Computed values

HgAu2S2 (I-42d) by r²SCAN+rVV10 -> ρ_calc 8.39 g/cm³, cohesive energy of the solid 2.99 eV atom⁻¹
Ta8CoTe (P4/nmm) by r²SCAN+rVV10 -> ρ_calc 14.73 g/cm³, cohesive energy of the solid 7.39 eV atom⁻¹, electronic density of states at the Fermi level N(E_F) 0.82 per eV per atom
LiBe5H11 (C222_1) by a learned potential, harmonic, on a structure that the potential relaxed and DFT didn't -> frequency of the softest zone-centre optic mode with a machine-learning interatomic potential (negative when imaginary) -53 cm-1, maximum phonon frequency at Γ from a machine-learned interatomic potential (no NAC) 2146 cm-1, MLIP-predicted frequency of the softest cell-doubling mode (negative for an unstable mode) -68 cm-1, frequency of the most unstable phonon mode with a machine-learned interatomic potential (negative, or 0 if all modes are stable) -68 cm-1, highest phonon wavenumber calculated with a machine-learning force field 2221 cm-1
Sr3Er4O9 (R3) by r²SCAN (remark: 4f moments left out) -> magnetization M 0.00 μB/atom
Mg2VB6 (R-3m) by r²SCAN -> largest site-resolved magnetic moment 1.60 μ_B, net magnetization 0.00 T, Fermi-level spin polarization magnitude 0.0 %, min(E_non-FM) − E_FM -68 meV per magnetic atom
TiWGeC (P6_3mc) by r²SCAN -> magnetization M 0.00 μB/atom
YMn2O4 (I41/a) by HSE -> electronic band gap at the HSE06 level 2.01 eV
Cs2AgWBr6 (Fm-3m) by r²SCAN+rVV10 -> largest site-resolved magnetic moment 1.96 μ_B, net magnetization 0.00 T, min(E_non-FM) − E_FM -7 meV per magnetic atom